| Crystal | Space group | Functional | Photon energy at which the absorption coefficient reaches 10 μm⁻¹ [eV] | Reflectance at 589 nm [%] | Refractive index at 589 nm | Extinction coefficient k at 589 nm | Refractive index at 193 nm | Extinction coefficient k at 193 nm |
|---|---|---|---|---|---|---|---|---|
| Sr2PbS3 | C2/c, monoclinic | B3PW91 | 3.828 | 18.76 | 2.528 | 0.000 | 1.732 | 1.711 |